Simulation summary

| Crystal | Method | Remark | Migration barrier of the interstitial B (along [1-12]) [eV] | Migration barrier of the interstitial B (along [1-1-1]) [eV] |
|---|---|---|---|---|
| B diffusion along the Σ3 (110) twist grain boundary in bcc Mo | PBEsol | the same calculation in r2SCAN missed its lab check | 1.63 | 1.92 |